Q: What does r2SCAN give for the Ti-Si pair (Ti_In–Si_In) in cubic In2O3 (charge +2, C1 symmetry, local vibrational mode: the 2nd highest of 5 found about its light atoms, mainly a stretch of O-Si) (remark: its lab check passed, but had no case like this)?
A: The ²⁸Si→³⁰Si isotope shift of the harmonic frequency for the defect's Si atom is -8.0 1/cm and the harmonic wavenumber shift Δν for ¹⁸O-for-¹⁶O substitution at one oxygen atom 1.69 Å from the defect's silicon is -19.7 1/cm.

Task: estimate the r2SCAN result for the Si-As pair (Si_Ge–As_Ge) in argutite (GeO2) (charge -1, C2v symmetry, local vibrational mode: the only one, in a phonon gap) (remark: its lab check passed, but had no case like this; may lie within the host's longitudinal optical band).
Answer: ²⁸Si→³⁰Si isotope shift of the harmonic frequency for the defect's Si atom -2.0 1/cm

Q: What does r2SCAN give for the Si-C pair (Si_Al–C_As) in zinc blende AlAs in F-43m (charge 0, C3v symmetry, local vibrational mode: the 3rd highest of 5 found about its light atoms, mostly of atoms other than the defect's Si and C, 2-fold degenerate, in a phonon gap) (remark: its lab check passed, but had no case like this; further local modes may be missing)?
A: The ²⁸Si→³⁰Si isotope shift of the harmonic frequency for the defect's Si atom is -0.3 1/cm.

Q: What does r2SCAN give for Si on La's site next to Si on La's site in hexagonal La2O3 in P-3m1 (charge 0, C1 but nearly Cs symmetry, local vibrational mode: the 2nd highest of 6, mainly a stretch of O-Si) (remark: its lab check passed, but had no case like this)?
A: The harmonic isotope shift for ²⁸Si → ³⁰Si at both Si atoms of the defect is -6.9 1/cm and the harmonic wavenumber shift Δν for ¹⁸O-for-¹⁶O substitution at one oxygen atom 1.65 Å from the defect's silicon is -27.1 1/cm.

Q: What does r2SCAN give for the O-B pair (O_i–B_Si) in zinc blende SiGe (an ordered alloy, charge -1, C1 but nearly Cs symmetry, local vibrational mode: the 5th highest of 6, mainly a stretch of Ge-O) (remark: the structure may be metastable in r2SCAN)?
A: The harmonic ¹⁶O → ¹⁸O isotope shift for the defect O atom is -7.3 1/cm and the isotopic shift Δν in the harmonic approximation (³⁰Si relative to ²⁸Si at a site 1.60 Å from the O of the defect) is -8.0 1/cm.

Task: estimate the r2SCAN result for Mg on In's site next to P on In's site in zinc-blende InP in F-43m (charge +1, Cs symmetry, local vibrational mode: the 10th highest of 12 found about its light atoms, in a phonon gap) (remark: its lab check passed, but had no case like this; further local modes may be missing).
Answer: harmonic wavenumber shift Δν̃ of the ²⁶Mg-labelled defect relative to the ²⁴Mg defect -2.2 1/cm